ωB97M-V//ωB97X-D3(BJ) gives the gas-phase dissociative ionization e⁻ + PH2(vinyl) → PH2⁺ + C2H3 + 2 e⁻ (remark: not checked against measurements) a reaction threshold energy from thermochemistry at 0 K of 13.15 eV.